Formula, Space group, Case, Method, Remark, Result
hexagonal HfB2, "P6/mmm, hexagonal", Pt on the B site (PtB), r2SCAN, not checked against measurements; may not be converged with the cell's size, solution energy of Pt relative to bulk Pt and bulk B 3.90 eV
breakdown of CC(O)CHCO already adsorbed on rhodium (100) into OCCHCO* and adsorbed C, -, -, r2SCAN+rVV10//rev-vdW-DF2, not checked against measurements, reaction energy with each species adsorbed separately -0.67 eV
a-InGaZnO (In:Ga:Zn = 3:2:1), -, "Ga atom (bonded to 4 O; to 5 O without the defect; 3.68 Å from the defect) at an O vacancy (charge 0; the missing O was bonded to 1 In, 1 Ga and 1 Zn; nearest metals Zn at 1.6 Å, Ga at 1.6 Å, In at 2.2 Å, Ga at 3.2 Å and Ga at 3.7 Å)", r2SCAN, not checked against measurements; a learned potential made the glass; with the core hole its sign may differ, initial-state chemical shift of the Ga 1s binding energy from its mean in the defect-free film 0.02 eV; initial-state Ga 1s core-level binding energy shift relative to the same atom in the defect-free structure -0.05 eV
amorphous Ga-Zn mixed oxide with a molar Ga-to-Zn ratio of 5:1, -, "O atom (bonded to 2 Ga and 1 Zn; 3.88 Å from the defect) at an O vacancy with one H 2.4 Å away (charge -1; as H on metal; the missing O was bonded to 3 Ga; the metals nearest to the vacant site are Ga at 1.5 Å, Ga at 1.7 Å, Ga at 2.1 Å, Ga at 3.1 Å and Zn at 3.4 Å)", LAK on r2SCAN geometries, such values missed their lab check; a learned potential made the glass; metals trap two of the electrons, ¹⁷O quadrupolar coupling constant C_Q 5.39 MHz
CH3CH2CH2CH on the Al/Cu-terminated (101) facet of the θ phase of CuAl2, -, -, rev-vdW-DF2, this method missed its lab check, formation energy relative to CH4(g) and H2(g) 2.86 eV
Si-I, -, "N at a substitutional site adjacent to S at a substitutional site (NSi–SSi), charge 0, spin 1/2, about C3v symmetry, nucleus: Si with 1 N at 1.83 Å and 3 Si at 2.36 to 2.42 Å, 4.58 Å from the atom with the most spin, mean of 3 alike", DD-PBE0 on HSE06 geometries, the cell is far too small for this state; sensitive to the k-mesh, net spin within the atom's Voronoi cell 0.020 electrons
hexagonal Re, "P63/mmc, hexagonal", -, PBEsol + non-self-consistent spin-orbit coupling on rescaled r2SCAN geometries, not checked against measurements, "area-normalised bulk conductance in the ballistic limit ([1-100] direction, 300 K) 0.974 ×10¹⁵ S/m²"
reaction Ni(dmap)2* → Ni(dmap)* + dmap* on Ni/Si-terminated NiSi(111) precovered with 10.4 O per nm², -, "1.54 nm² cell, dmap: 1-dimethylamino-2-propoxide", r2SCAN+rVV10//rev-vdW-DF2, "the same calculation in rev-vdW-DF2 missed its lab check on clean surfaces' barriers; the layer has a lower arrangement that the search missed; the barrier may be far too high, as the path may not begin at the reactant's lowest pose; the surface itself rearranges; counts from the reactant's rearranged layer; the top may be too high, as its layer is in a higher form than the reactant's; may include a further rebuilding of the surface; a lower path may have been missed; any barrier to entering the layer is left out", TS energy vs. gas-phase reactant -1.88 eV